Simulation summary

compound	symmetry	case	functional	remark	result
Sc2InC	P63/mmc	(10-10) surface	r2SCAN+rVV10	-	work function Φ 3.41 eV
Ag2HgSnTe4	I-42m	(211) facet	r²SCAN	-	surface energy 0.29 J m⁻²
YAs3S6	R-3	(14-50) facet	r2SCAN+rVV10	perhaps lowered by a distortion	surface energy 0.16 J m⁻²
HfTi2N	Cmmm	-	r2SCAN, with independent particles	-	extinction coefficient κ of the film at a wavelength of 365 nm 2.21; Re(ñ) of the film at 365 nm 2.23
Al2SeO6	P4_2/mnm	(100) facet	r²SCAN	-	VBM depth below vacuum 8.30 eV
CsCl-type TbMg	-	-	Meep, on r2SCAN	-	polarization extinction ratio (PER) of the wire grid at 193 nm 13.4 dB; optical transmission through the wire-grid polarizer (WGP) at 193 nm 28 %
Ti4ZnBi2	I4/mcm	-	r²SCAN	-	net magnetic moment μ 0.71 μ_B/atom
orthorhombic lithium titanium oxyphosphate	-	-	r2SCAN+U	-	net magnetic moment μ 0.00 μ_B/atom